Calculated properties

rhombohedral TiTaC₂ [R3̄m, rhombohedral], vanadium at the titanium position, 1 in every 7 substituted
functional: DFT-PBEsol
density of states within about 0.4 eV of the Fermi energy: 0.319 states/eV per atom

monoclinic Sn₂AsPCl₂ [Pm, monoclinic], atomically thin sheet, 2-layer
functional: HSE06+D3(BJ)-ATM
calculated minimum direct energy gap: 1.033 eV

hexagonal Al₄B₄N₄AsP₃ [P6̄m2, hexagonal]
functional: mBJ
directionally averaged hole effective mass (harmonic mean): 0.242 m_e

MgPb3I8 [P2/m], sheet, 2 layers
functional: PBE0@PBE
calculated band gap: 3.90 eV

PdTeSe [P3m1], neutral Pd vacancy, 27-atom cell
functional: DFT (LDA)
average outward displacement of the defect's nearest neighbors: 0.218 Å
largest displacement of a host atom: 0.360 Å

(112̄0)-oriented rhombohedral sodium lutetium sulfide surface [R3̄m, rhombohedral], 7.6-Å-thick slab
functional: DFT (r2SCAN)
ionization energy: 5.32 eV

trigonal Cu₂InAlO₄ [P3̄m1, trigonal]
functional: DFT-PBEsol
electron effective mass: 0.53 m_e

monoclinic NaLi₃V₄O₁₂ [C2, monoclinic]
functional: SCAN
remark: doubtful: it includes the strain energy of another functional's geometry
mixing energy relative to NaVO₃ and LiVO₃ in the C2/c structure: -6.847 meV/atom

(101̄0)-oriented trigonal WTiN₂ surface [P3̄m1, trigonal], 4.9-Å-thick slab
functional: DFT-PBEsol
density of states within about 0.2 eV of the Fermi energy: 0.504 states/eV per atom

monoclinic SnSi₃Ge₄ [Cm, monoclinic]
functional: DFT (r2SCAN)
formation energy per atom: 0.06 eV/atom

orthorhombic TiSnS₄ [Imma, orthorhombic]
functional: DFT-PBE
cell length a: 6.980 Å
lattice parameter b: 7.435 Å
c lattice constant: 10.38 Å
ρ_calc: 3.634 g/cc
mean nearest-neighbor separation: 2.482 Å
min. internuclear distance: 2.442 Å

orthorhombic BaCaTiRuO₆ [Pmmm, orthorhombic]
functional: DFT-PBE
average volume per atom: 12.5 A^3/atom

tetragonal Hg₅S₄Te [I4̄m2, tetragonal], arsenic at the sulfur position (As(S)) (site 2 of 2), 25% As doping
functional: rSCAN
calculated HOMO-LUMO energy gap ΔE_HL: 0.000 eV

(010)-oriented orthorhombic In₂BrI surface [Amm2, orthorhombic], 9.3-Å-thick slab
functional: DFT-PBEsol
ionization energy: 5.00 eV

Heusler TiCo₂Sn [Fm3̄m, cubic], nickel at the cobalt position (Ni(Co)), 6.25% Ni doping
functional: DFT-PBEsol
density of states within about 0.4 eV of the Fermi energy: 0.622 states/eV per atom
total spin moment per cell: 13.58 μB
largest local spin magnetic moment μ_spin: 1.013 μB

Ga2SeS, sheet
functional: DFT-PBE
remark: doubtful
ionization energy: 5.39 eV

SnCSi6 [Pm]
functional: DFT-PBEsol
average volume per atom: 18.8 A^3/atom

SnPt₂S₂Te₃Se, atomically thin sheet
functional: DFT (r2SCAN)
mean nearest-neighbor separation: 2.529 Å
geometric thickness (center to center of the outermost atoms): 3.220 Å
cell length a: 6.596 Å
lattice parameter b: 6.605 Å
avg. distance from Se to its 3 NNs: 2.597 Å
avg. distance from Te to its 3 NNs: 2.756 Å

(110)-oriented orthorhombic FePt₂Ni surface [Pmmm, orthorhombic], 8.6-Å-thick slab
functional: EAM (force field)
surface energy per unit area: 2.42 J m-2

monoclinic WMoS₂Se₂ [Cm, monoclinic]
functional: r2SCAN+D3(BJ)
directionally averaged hole effective mass (harmonic mean): 0.774 m_e

Hf2TiN3 [Immm], (001) surface, 9.4 Å film
functional: MACE-MPA-0 (machine-learned potential)
surface energy per unit area: 2.46 J m-2

(112̄0)-oriented rhombohedral PbCdSSe surface [R3m, rhombohedral], 4.2-Å-thick slab
functional: DFT-PBE
mean nearest-neighbor separation: 2.557 Å
extent of the slab's atomic coordinates along the surface normal: 1.982 Å
min. internuclear distance: 2.449 Å

rutile manganese(II) fluoride, copper at the manganese position (Cu(Mn)), 1 in every 8 substituted
functional: DFT-PBEsol
total spin moment per cell: 3.999 μB
largest local spin magnetic moment μ_spin: 4.512 μB

orthorhombic CoCu₃ [Cmcm, orthorhombic]
functional: MACE-MPA-0 (machine-learned potential)
VRH shear modulus G: 54.22 GPa
VRH Young's modulus: 143.7 GPa
Poisson's ratio (Hill): 0.325
longitudinal sound speed in the polycrystalline material: 4.876 km s⁻¹
transverse wave speed c_T in a polycrystalline solid: 2.481 km s⁻¹
θ_D from elastic constants: 364.0 K